r2SCAN meta-GGA predicts that ZrPtGe (Pnma) has a formation energy of -1.1 eV per atom.